Calculated properties

Crystal, Space group, Method, Computed bandgap [eV]
triclinic C16H14O10, P-1, DFT-HSE06, 3.3
monoclinic Tl2PaTe3, C2/m, DFT-HSE06, 1.8
hexagonal CaZnGe, P-6m2, DFT-r2SCAN, 0.0
orthorhombic BaMgSnS4, Fdd2, DFT-HSE06, 3.7
rhombohedral Li4HgSb2, R-3m, r2SCAN+rVV10, 0.7
tetragonal BaLaFeNbO6, I-4, DFT-HSE06, 2.5
tetragonal Ra2Fe2OSe2F2, I4/mmm, DFT-HSE06, 3.1
triclinic Li2NbS3, P-1, DFT-HSE06, 1.1
tetragonal Rb2InVBr6, I4/m, DFT-HSE06, 0.4
Ag6RhF8, R-3m, DFT-r2SCAN, 0.0
triclinic Ba5Hf2N6, P-1, DFT-HSE06, 2.4
rhombohedral Y3Ag4AsS8, R-3m, DFT-HSE06, 1.2
Y2TiFeSi2, P-4m2, DFT-r2SCAN, 0.0
orthorhombic CsNaPtAs2, Cmcm, DFT-HSE06, 0.9
monoclinic Na2CeAg2S4, C2/m, DFT-HSE06, 1.5
rhombohedral BaNi2V2O8, R-3, DFT-HSE06, 4.2